DFT results

With r²SCAN with spin–orbit coupling, we obtain for Ca2CrH6 (Fm-3m, No. 225) a mL(Cr) with spins along the c direction of -0.001 μ_B and a Cr orbital magnetic moment (spin quantization axis along a) of 0.004 μ_B.
Calculations on Zr2IrPt5 (Pbam, No. 55) with r²SCAN yield a magnitude of CQ(Ir) of 107 MHz and a maximum iridium nuclear quadrupole resonance (NQR) frequency of 54.6 MHz.
With r²SCAN+rVV10, we obtain for the hexagonal WN(10-12)/perovskite KMgH3(100) interface a shortest film–substrate distance of 1.80 Å.
With r²SCAN, we obtain for Ba3AuGa (Fmmm, No. 69) a Vzz(Au) of -15.1 ×10²¹ V/m², a ηQ(Au) of 0.84, a magnitude of CQ(Au) of 200 MHz and a maximum gold nuclear quadrupole resonance (NQR) frequency of 111 MHz.
With r²SCAN, we obtain for BaF (barium monofluoride) (I-43m, No. 217) a magnetic moment per atom of 0.00 μB per atom.
With r²SCAN with HSE06 band edges, we obtain for chlorine replacing oxygen (ClO) in 9R-barium metasilicate (lattice site 18h, frac. coords 0.14 0.86 0.56, in the growth limit where the defect forms most readily) (remark: further charges may be stable) a defect formation energy ΔHD,q (q = +1, EF = EV) of -0.23 eV.
Calculations on the 197Au Mössbauer spectrum of La4PtAu (P2_1/m, No. 11) with r²SCAN yield a quadrupole splitting (QS) at the Au site of 3.22 mm/s, a Vzz(Au) of 29.4 ×10²¹ V/m² and a ηQ(Au) of 0.43.
With r²SCAN, we obtain for CaYIr (C2/m) a Vzz(Ir) of 14.3 ×10²¹ V/m², a ηQ(Ir) of 0.56, a magnitude of CQ(Ir) of 283 MHz and a maximum iridium nuclear quadrupole resonance (NQR) frequency of 149 MHz.
Calculations on BaRuIrO6 (P312) with r²SCAN yield a one-dimensional r.m.s. amplitude of vibration of barium atoms at 0 K of 0.040 Å, a one-dimensional r.m.s. amplitude of vibration of ruthenium atoms at 0 K of 0.032 Å, a one-dimensional r.m.s. amplitude of vibration of iridium atoms at 0 K of 0.029 Å and a one-dimensional r.m.s. amplitude of vibration of oxygen atoms at 0 K of 0.058 Å.
With r²SCAN, we obtain for Ni2Pd13 (P-1, No. 2) a Vzz(Ni) of 2.09 ×10²¹ V/m², a ηQ(Ni) of 0.66, a magnitude of CQ(Ni) of 8.17 MHz and a maximum nickel nuclear quadrupole resonance (NQR) frequency of 4.38 MHz.
With GGA-PBEsol, we obtain for UAu2In (Fm-3m, No. 225) an a-axis resistivity at 300 K of 64 μΩ·cm and an electrical resistivity along the c axis at 300 K of 110 μΩ·cm.
Calculations on Ag2Cr3SbS8 (R-3m, No. 166) with r²SCAN with spin–orbit coupling yield a magnetocrystalline anisotropy K of -0.10 MJ/m³ and a magnetocrystalline anisotropy (MCA) of -0.059 meV per magnetic atom.
With r²SCAN with HSE06 band edges, we obtain for interstitial potassium (K_{i}) in K2TiO3 (potassium metatitanate) (Cmcm, No. 63) (at the allowed chemical potentials that minimize its formation energy) (remark: further charges may be stable) a defect formation energy ΔHD,q (q = +1, EF = EV) of -1.76 eV and a defect formation energy ΔHD,q (q = 0, EF = EV) of 2.49 eV.
With r²SCAN with spin–orbit coupling, we obtain for SrCa2VF8 (P2/m, No. 10) a mL(V) with the spin axis along [1 0 −0.31] of -0.032 μ_B.
With r²SCAN+rVV10 with HSE06 band edges, we obtain for the GaSe(0001) [P6_3/mmc]/rhombohedral Bi2Te3(0001) interface a band offset VBM(GaSe) − VBM(Bi2Te3) of -0.20 eV and a band offset CBM(GaSe) − CBM(Bi2Te3) of 1.51 eV.
Calculations on Sr2MgMoO6 (strontium magnesium molybdenum oxide) (I4/m, No. 87) (T = 300 K) with r²SCAN yield a phonon frequency below which 50% of the heat is carried for a grain size of 100 nm of 163 cm⁻¹ and a phonon frequency below which 90% of the heat is carried for a grain size of 100 nm of 397 cm⁻¹.